First-principles data

With AMSET without the carriers' screening of phonons (r2SCAN's bands fitted to HSE06's, with spin-orbit coupling), we obtain for triclinic Ga2BaSiSe6 in P1 a POP share of the total electron scattering rate at 600 K (pure crystal) of 95 %, a ratio of the maximum n-type power factor along the best axis to the worst-axis power factor at the same carrier concentration (AMSET, 600 K) of 2.2, an AMSET power factor at 600 K and optimal electron doping along the most favourable axis of 8.6 μW/(cm K²), an electrical conductivity at an electron concentration of 10¹⁹ cm⁻³ and 600 K (AMSET) of 14 S/cm and an electron mobility at n = 10¹⁹ cm⁻³ and 600 K (AMSET) of 8 cm²/(V s). With AMSET without the carriers' screening of phonons (r2SCAN's bands fitted to HSE06's, with spin-orbit coupling), we obtain for orthorhombic ZnCa2P2 in Cmc21 a POP share of the total electron scattering rate at 600 K (pure crystal) of 93 %, a ratio of the maximum n-type power factor along the best axis to the worst-axis power factor at the same carrier concentration (AMSET, 600 K) of 8.1, an AMSET power factor at 600 K and optimal electron doping along the most favourable axis of 16.5 μW/(cm K²), an electrical conductivity at an electron concentration of 10¹⁹ cm⁻³ and 600 K (AMSET) of 52 S/cm and an electron mobility at n = 10¹⁹ cm⁻³ and 600 K (AMSET) of 33 cm²/(V s). With AMSET without the carriers' screening of phonons (r2SCAN's bands fitted to HSE06's, with spin-orbit coupling), we obtain for CeOBr2 in P63/mmc a POP share of the total electron scattering rate at 600 K (pure crystal) of 80 %, a ratio of the maximum n-type power factor along the best axis to the worst-axis power factor at the same carrier concentration (AMSET, 600 K) of 20.7, an AMSET power factor at 600 K and optimal electron doping along the most favourable axis of 0.8 μW/(cm K²), an electrical conductivity at an electron concentration of 10¹⁹ cm⁻³ and 600 K (AMSET) of 0.00 S/cm and an electron mobility at n = 10¹⁹ cm⁻³ and 600 K (AMSET) of 0.0 cm²/(V s). With AMSET without the carriers' screening of phonons (r2SCAN's bands fitted to HSE06's, with spin-orbit coupling), we obtain for orthorhombic ZnLuCsTe3 in Cmcm a POP share of the total electron scattering rate at 600 K (pure crystal) of 97 %, a ratio of the maximum n-type power factor along the best axis to the worst-axis power factor at the same carrier concentration (AMSET, 600 K) of 892.3, an AMSET power factor at 600 K and optimal electron doping along the most favourable axis of 17.5 μW/(cm K²), an electrical conductivity at an electron concentration of 10¹⁹ cm⁻³ and 600 K (AMSET) of 20 S/cm and an electron mobility at n = 10¹⁹ cm⁻³ and 600 K (AMSET) of 12 cm²/(V s). Calculations on tetragonal GaAg2BS4 in I-4 with AMSET without the carriers' screening of phonons (r2SCAN's bands fitted to HSE06's, with spin-orbit coupling) yield a POP share of the total electron scattering rate at 600 K (pure crystal) of 89 %, a ratio of the maximum n-type power factor along the best axis to the worst-axis power factor at the same carrier concentration (AMSET, 600 K) of 1.0, an AMSET power factor at 600 K and optimal electron doping along the most favourable axis of 4.6 μW/(cm K²), an electrical conductivity at an electron concentration of 10¹⁹ cm⁻³ and 600 K (AMSET) of 102 S/cm and an electron mobility at n = 10¹⁹ cm⁻³ and 600 K (AMSET) of 63 cm²/(V s). With AMSET without the carriers' screening of phonons (r2SCAN's bands fitted to HSE06's, with spin-orbit coupling), we obtain for NaGaO2 in Pna21 a POP share of the total electron scattering rate at 600 K (pure crystal) of 87 %, a ratio of the maximum n-type power factor along the best axis to the worst-axis power factor at the same carrier concentration (AMSET, 600 K) of 1.0, an AMSET power factor at 600 K and optimal electron doping along the most favourable axis of 1.7 μW/(cm K²), an electrical conductivity at an electron concentration of 10¹⁹ cm⁻³ and 600 K (AMSET) of 22 S/cm and an electron mobility at n = 10¹⁹ cm⁻³ and 600 K (AMSET) of 14 cm²/(V s). With AMSET without the carriers' screening of phonons (r2SCAN's bands fitted to HSE06's, with spin-orbit coupling), we obtain for sulvanite-type copper vanadium telluride in P-43m a POP share of the total electron scattering rate at 600 K (pure crystal) of 92 %, a ratio of the maximum n-type power factor along the best axis to the worst-axis power factor at the same carrier concentration (AMSET, 600 K) of 1.0, an AMSET power factor at 600 K and optimal electron doping along the most favourable axis of 56.0 μW/(cm K²), an electrical conductivity at an electron concentration of 10¹⁹ cm⁻³ and 600 K (AMSET) of 37 S/cm and an electron mobility at n = 10¹⁹ cm⁻³ and 600 K (AMSET) of 23 cm²/(V s). With AMSET without the carriers' screening of phonons (r2SCAN's bands fitted to HSE06's, with spin-orbit coupling), we obtain for tetragonal AlCd2AgS4 in I-42m a POP share of the total electron scattering rate at 600 K (pure crystal) of 94 %, a ratio of the maximum n-type power factor along the best axis to the worst-axis power factor at the same carrier concentration (AMSET, 600 K) of 1.0, an AMSET power factor at 600 K and optimal electron doping along the most favourable axis of 3.4 μW/(cm K²), an electrical conductivity at an electron concentration of 10¹⁹ cm⁻³ and 600 K (AMSET) of 78 S/cm and an electron mobility at n = 10¹⁹ cm⁻³ and 600 K (AMSET) of 48 cm²/(V s). With AMSET without the carriers' screening of phonons (r2SCAN's bands fitted to HSE06's, with spin-orbit coupling), we obtain for orthorhombic GaCuSeS in I212121 a POP share of the total electron scattering rate at 600 K (pure crystal) of 93 %, a ratio of the maximum n-type power factor along the best axis to the worst-axis power factor at the same carrier concentration (AMSET, 600 K) of 1.1, an AMSET power factor at 600 K and optimal electron doping along the most favourable axis of 7.1 μW/(cm K²), an electrical conductivity at an electron concentration of 10¹⁹ cm⁻³ and 600 K (AMSET) of 235 S/cm and an electron mobility at n = 10¹⁹ cm⁻³ and 600 K (AMSET) of 147 cm²/(V s). With AMSET without the carriers' screening of phonons (r2SCAN's bands fitted to HSE06's, with spin-orbit coupling), we obtain for orthorhombic BeZn2O3 in Imm2 a POP share of the total electron scattering rate at 600 K (pure crystal) of 92 %, a ratio of the maximum n-type power factor along the best axis to the worst-axis power factor at the same carrier concentration (AMSET, 600 K) of 1.1, an AMSET power factor at 600 K and optimal electron doping along the most favourable axis of 2.2 μW/(cm K²), an electrical conductivity at an electron concentration of 10¹⁹ cm⁻³ and 600 K (AMSET) of 39 S/cm and an electron mobility at n = 10¹⁹ cm⁻³ and 600 K (AMSET) of 24 cm²/(V s). Calculations on monoclinic CsAgSe2O8 in C2/m with AMSET without the carriers' screening of phonons (r2SCAN's bands fitted to HSE06's, with spin-orbit coupling) yield a POP share of the total electron scattering rate at 600 K (pure crystal) of 96 %, a ratio of the maximum n-type power factor along the best axis to the worst-axis power factor at the same carrier concentration (AMSET, 600 K) of 1000, an AMSET power factor at 600 K and optimal electron doping along the most favourable axis of 10.6 μW/(cm K²), an electrical conductivity at an electron concentration of 10¹⁹ cm⁻³ and 600 K (AMSET) of 1 S/cm and an electron mobility at n = 10¹⁹ cm⁻³ and 600 K (AMSET) of 1 cm²/(V s). With AMSET without the carriers' screening of phonons (r2SCAN's bands fitted to HSE06's, with spin-orbit coupling), we obtain for rhombohedral BiNaTe2 in R-3m a POP share of the total electron scattering rate at 600 K (pure crystal) of 96 %, a ratio of the maximum n-type power factor along the best axis to the worst-axis power factor at the same carrier concentration (AMSET, 600 K) of 85.0, an AMSET power factor at 600 K and optimal electron doping along the most favourable axis of 6.6 μW/(cm K²), an electrical conductivity at an electron concentration of 10¹⁹ cm⁻³ and 600 K (AMSET) of 57 S/cm and an electron mobility at n = 10¹⁹ cm⁻³ and 600 K (AMSET) of 35 cm²/(V s). Calculations on AgAlTe2 in I-42d (temperature: 600, bands: hse06, carriers: electrons, doping: 19) with AMSET without the carriers' screening of phonons (r2SCAN's bands fitted to HSE06's, with spin-orbit coupling) yield a POP share of the total electron scattering rate at 600 K (pure crystal) of 90 %, an electron POP scattering rate at 600 K (undoped crystal) of 37.1 per ps, an electrical conductivity at an electron concentration of 10¹⁹ cm⁻³ and 600 K (AMSET) of 244 S/cm and a thermoelectric power from AMSET for 10¹⁹ electrons/cm³ at 600 K of -158 μV/K. Calculations on orthorhombic Hg2MgSe3 in Imm2 with AMSET without the carriers' screening of phonons (r2SCAN's bands fitted to HSE06's, with spin-orbit coupling) yield a POP share of the total electron scattering rate at 600 K (pure crystal) of 98 %, a ratio of the maximum n-type power factor along the best axis to the worst-axis power factor at the same carrier concentration (AMSET, 600 K) of 1.1, an AMSET power factor at 600 K and optimal electron doping along the most favourable axis of 3.2 μW/(cm K²), an electrical conductivity at an electron concentration of 10¹⁹ cm⁻³ and 600 K (AMSET) of 192 S/cm and an electron mobility at n = 10¹⁹ cm⁻³ and 600 K (AMSET) of 120 cm²/(V s). With AMSET without the carriers' screening of phonons (r2SCAN's bands fitted to HSE06's, with spin-orbit coupling), we obtain for wurtzite magnesium selenide in P63mc a POP share of the total electron scattering rate at 600 K (pure crystal) of 94 %, a ratio of the maximum n-type power factor along the best axis to the worst-axis power factor at the same carrier concentration (AMSET, 600 K) of 1.1, an AMSET power factor at 600 K and optimal electron doping along the most favourable axis of 3.1 μW/(cm K²), an electrical conductivity at an electron concentration of 10¹⁹ cm⁻³ and 600 K (AMSET) of 72 S/cm and an electron mobility at n = 10¹⁹ cm⁻³ and 600 K (AMSET) of 45 cm²/(V s). With AMSET without the carriers' screening of phonons (r2SCAN's bands fitted to HSE06's, with spin-orbit coupling), we obtain for orthorhombic strontium thiogallate (SrGa2S4) in Cccm a POP share of the total electron scattering rate at 600 K (pure crystal) of 100 %, a ratio of the maximum n-type power factor along the best axis to the worst-axis power factor at the same carrier concentration (AMSET, 600 K) of 3.8, an AMSET power factor at 600 K and optimal electron doping along the most favourable axis of 7.7 μW/(cm K²), an electrical conductivity at an electron concentration of 10¹⁹ cm⁻³ and 600 K (AMSET) of 18 S/cm and an electron mobility at n = 10¹⁹ cm⁻³ and 600 K (AMSET) of 11 cm²/(V s). With AMSET without the carriers' screening of phonons (r2SCAN's bands fitted to HSE06's, with spin-orbit coupling), we obtain for hexagonal K3Se2S in P-62m a POP share of the total electron scattering rate at 600 K (pure crystal) of 96 %, a ratio of the maximum n-type power factor along the best axis to the worst-axis power factor at the same carrier concentration (AMSET, 600 K) of 1000, an AMSET power factor at 600 K and optimal electron doping along the most favourable axis of 18.0 μW/(cm K²), an electrical conductivity at an electron concentration of 10¹⁹ cm⁻³ and 600 K (AMSET) of 12 S/cm and an electron mobility at n = 10¹⁹ cm⁻³ and 600 K (AMSET) of 7 cm²/(V s). Calculations on CsSO2F in Pnma with AMSET without the carriers' screening of phonons (r2SCAN's bands fitted to HSE06's, with spin-orbit coupling) yield a POP share of the total electron scattering rate at 600 K (pure crystal) of 96 %, a ratio of the maximum n-type power factor along the best axis to the worst-axis power factor at the same carrier concentration (AMSET, 600 K) of 5.7, an AMSET power factor at 600 K and optimal electron doping along the most favourable axis of 0.2 μW/(cm K²), an electrical conductivity at an electron concentration of 10¹⁹ cm⁻³ and 600 K (AMSET) of 0.00 S/cm and an electron mobility at n = 10¹⁹ cm⁻³ and 600 K (AMSET) of 0.0 cm²/(V s).